Crystal; Symmetry; System; Functional; Remark; Result
TaRuNiCu; Pmmm, #47; -; DFT (PBEsol); without LO-TO splitting; maximum zone-center phonon frequency (no LO-TO splitting) 262 cm^-1
In4GeP2S; I-42m, #121; -; PET-MAD-S 1.6 (machine-learned potential); -; lowest optical phonon frequency at Γ (imaginary shown as negative) 50.58 cm^-1
Ti2Pt2Cu2InAl; P-4m2, #115; -; DFT (LDA); -; average DOS within approximately ±0.2 eV of the Fermi level 0.439 states/eV per atom
BaCuGe3; I4mm, #107; -; LAK; -; average DOS within approximately ±0.4 eV of the Fermi level 0.219 states/eV per atom
Na3In2GaO6; P-31m, #162; -1% [0001] uniaxial strain; DFT (PBEsol); -; calculated electronic band gap 2.21 eV
AlBAs2; P-4m2, #115; -1.6% [001] uniaxial strain; hybrid DFT (HSE06); -; calculated E_g (direct) 1.378 eV
Ca2Rh2Hg; Immm; -; DFT (PBEsol); without LO-TO splitting; maximum zone-center phonon frequency (no LO-TO splitting) 217 cm^-1
NbRh2Al3; P4/mmm, #123; -1% (001) biaxial strain; hybrid DFT (HSE06); -; cell volume per atom 14.1 Å^3/atom